Computed values

ScHfIr2, slab cut parallel to the (100) plane, ≈9-Å-thick layer, film plane {110} in the underlying cubic frame, outermost Ir exchanged for Cu by HSE (remark: doubtful) -> density of states within about 0.2 eV of the Fermi energy 0.562 states/eV per atom
WCr in P4/nmm by MS-PBEl -> density of states within about 0.2 eV of the Fermi energy 0.508 states/eV per atom, Fermi velocity averaged over the Fermi surface 4.068 10⁵ m/s
tetragonal Mn2AlSi(110) surface in P4/mmm, film thickness 4.1 Å by HSE -> density of states within about 0.2 eV of the Fermi energy 0.424 states/eV per atom, spin polarization near the Fermi level -35.75 %, highest spin magnetic moment among all atomic sites 3.836 Bohr magnetons
tetragonal Fe4CoGa(101) surface in P4/mmm, film thickness 10.8 Å by HSE -> density of states within about 0.2 eV of the Fermi energy 0.268 states/eV per atom, spin polarization near the Fermi level -18.33 %, highest spin magnetic moment among all atomic sites 3.273 Bohr magnetons
orthorhombic TiIrGe(001) surface in Pnma, film thickness 3.7 Å by mBEEF -> density of states within about 0.2 eV of the Fermi energy 0.733 states/eV per atom
BaMnPF in P4/nmm, (100) surface, 7.9 Å film by mBEEF -> density of states within about 0.2 eV of the Fermi energy 0.388 states/eV per atom, spin polarization near the Fermi level -28.71 %, highest spin magnetic moment among all atomic sites 3.760 Bohr magnetons
hexagonal CaPtSn in P-62m by r²SCAN+SOC -> density of states within about 0.2 eV of the Fermi energy 0.404 states/eV per atom
hexagonal Mg3Hf3Zr(0001) surface in P63/m, film thickness 9.9 Å by r²SCAN -> density of states within about 0.2 eV of the Fermi energy 0.943 states/eV per atom
rhombohedral TiMoC in R3m by r²SCAN+SOC -> density of states within about 0.2 eV of the Fermi energy 0.701 states/eV per atom, Fermi velocity averaged over the Fermi surface 2.553 10⁵ m/s
tetragonal U2W(100) surface in I4/mmm, film thickness 8.5 Å by PBEsol+D3(BJ) -> density of states within about 0.2 eV of the Fermi energy 2.318 states/eV per atom
Au2In3 in P63/mmc, (0001) surface, 13.2 Å film by GGA-PBEsol (remark: doubtful) -> density of states within about 0.2 eV of the Fermi energy 0.385 states/eV per atom
monoclinic La2AgSi2(010) surface in C2/m, film thickness 8.9 Å by MS-PBEl -> density of states within about 0.2 eV of the Fermi energy 0.769 states/eV per atom
rhombohedral RhCo4(10-11) surface in R-3m, film thickness 8.8 Å by optB88-vdW -> density of states within about 0.2 eV of the Fermi energy 1.315 states/eV per atom, spin polarization near the Fermi level -52.04 %, highest spin magnetic moment among all atomic sites 1.925 Bohr magnetons
Sc3AsTe in P21/m by TM -> density of states within about 0.2 eV of the Fermi energy 0.817 states/eV per atom
monoclinic TaRuSi(010) surface in P21/m, film thickness 5.6 Å by HSE -> density of states within about 0.2 eV of the Fermi energy 0.535 states/eV per atom
hexagonal LaRuZn(10-10) surface in P-62m, film thickness 6.0 Å by MS-B86bl -> density of states within about 0.2 eV of the Fermi energy 0.503 states/eV per atom
VTe2 in R3m by rev-vdW-DF2 -> density of states within about 0.2 eV of the Fermi energy 0.490 states/eV per atom, Fermi velocity averaged over the Fermi surface 2.427 10⁵ m/s, spin polarization near the Fermi level -48.01 %, highest spin magnetic moment among all atomic sites 0.846 Bohr magnetons
orthorhombic Ag3SeF2 in Immm by GGA-PBEsol -> density of states within about 0.2 eV of the Fermi energy 0.238 states/eV per atom, Voigt–Reuss–Hill shear modulus 6.07 GPa, E_VRH 17.68 GPa, Poisson's ratio νH in the Hill approximation 0.457, aggregate compressional wave velocity VP 3.199 km/s, polycrystalline shear wave velocity 0.902 km/s
monoclinic ZrTaW2C4(010) surface in P21/m, film thickness 7.8 Å by r²SCAN -> density of states within about 0.2 eV of the Fermi energy 0.388 states/eV per atom
monoclinic CoCu4Al5(010) surface in C2/m, film thickness 8.0 Å by OFR2 (remark: doubtful) -> density of states within about 0.2 eV of the Fermi energy 0.466 states/eV per atom
tetragonal Au5Cu3(110) surface in P4/mmm, film thickness 10.0 Å by HSE -> density of states within about 0.2 eV of the Fermi energy 0.195 states/eV per atom
hexagonal ZrNi2Si(10-10) surface in P63/mmc, film thickness 3.4 Å by HSE -> density of states within about 0.2 eV of the Fermi energy 0.428 states/eV per atom
Ti5AlSn2 in I4/mcm, (101) surface, 11.5 Å film by r²SCAN+D3(BJ)-ATM -> density of states within about 0.2 eV of the Fermi energy 1.103 states/eV per atom
CaCuBi in P-62m, (10-10) surface, 6.2 Å film by r²SCAN+D3(BJ)-ATM (remark: doubtful) -> density of states within about 0.2 eV of the Fermi energy 0.043 states/eV per atom
YIrPtSi2 in P4/nmm, (100) surface, 6.1 Å film by optB88-vdW -> density of states within about 0.2 eV of the Fermi energy 0.820 states/eV per atom
tetragonal HfTiMoCu(110) surface in P4mm, film thickness 6.9 Å by HSE -> density of states within about 0.2 eV of the Fermi energy 0.728 states/eV per atom
FeCoGaSi in F-43m, (110) surface, 3.9 Å film by r²SCAN (remark: doubtful: the cells may be in different spin or electronic states, so their differences needn't come from the stated change) -> density of states within about 0.2 eV of the Fermi energy 0.649 states/eV per atom
tetragonal Sc3BiTe2(110) surface in I4/mmm, film thickness 11.7 Å by DFT-LDA -> density of states within about 0.2 eV of the Fermi energy 0.700 states/eV per atom
tetragonal ZrTiSn(100) surface in I4/mmm, film thickness 7.9 Å by GGA-PBEsol -> density of states within about 0.2 eV of the Fermi energy 1.141 states/eV per atom, spin polarization near the Fermi level -0.04 %
orthorhombic Ti2Pt3(001) surface in Cmcm, film thickness 4.6 Å by HSE -> density of states within about 0.2 eV of the Fermi energy 0.461 states/eV per atom
Ba4AsP in P4/mmm by HSE -> density of states within about 0.2 eV of the Fermi energy 0.482 states/eV per atom
Mn2Co3Al in Cmmm, (100) surface, 7.9 Å film by HSE -> density of states within about 0.2 eV of the Fermi energy 0.314 states/eV per atom, spin polarization near the Fermi level 9.51 %, highest spin magnetic moment among all atomic sites 3.900 Bohr magnetons